With RPBE, we obtain for a regular Si-O bond near the interface of amorphous La2O3 on amorphous SiO2 (2.7 Å into the amorphous SiO2 from interface 1, total charge 0, reaction: Si-O + a free H atom → Si• + H-O) (remark: one path at one site in one model; an end point may not be fully relaxed; may include a change elsewhere in the stack; the path dips below its start; not checked against measurements) an energy of the initial state relative to the neutral site alone and a free H atom of 0.44 eV.
Calculations on an O-vacancy defect near the Hf0.5Zr0.5O2(100) (orthorhombic)/SiO2 (amorphous) interface (1.8 Å into the amorphous SiO2 from interface 1, total charge 0, reaction: Si-Si + a free H atom → Si• + H-Si, or a bridge of H) with r2SCAN+rVV10 (remark: one path at one site in one model; an end point may not be fully relaxed; may include a change elsewhere in the stack; not checked against measurements) yield an energy of the initial state relative to the neutral site alone and a free H atom of -0.13 eV.